According to r2SCAN, TiWP2 (Imm2) has a mean voltage with Li down to 0.05 V of 0.63 V, a capacity for Li down to 0.05 V of 445 mAh/g and a change of volume with Li down to 0.05 V of 123 %.

According to r2SCAN, CuTaO3 (C2/m) has a mean voltage with Li down to 0.05 V of 0.97 V, a capacity for Li down to 0.05 V of 596 mAh/g and a change of volume with Li down to 0.05 V of 60 %.

At the r2SCAN+rVV10 level, WC-type ZrSe (P-6m2) shows a mean voltage with Li down to 0.05 V of 0.54 V, a capacity for Li down to 0.05 V of 315 mAh/g and a change of volume with Li down to 0.05 V of 92 %.